DFT results

crystal & space group & functional & result \\
\hline
Mo$_{4}$CuGd$_{2}$KO$_{16}$ & C2/c & r²SCAN & Mo–O nearest-neighbor distance 1.74 Å; Cu–O nearest-neighbor distance 2.01 Å; Gd–O nearest-neighbor distance 2.31 Å; K–O nearest-neighbor distance 2.69 Å \\
NbGe (niobium germanide) & P2$_{1}$2$_{1}$2$_{1}$ & r²SCAN & colour parameter L* 76; CIELAB a* (+ red, − green) 2; CIELAB b* (+ yellow, − blue) 3; chroma C* 3 \\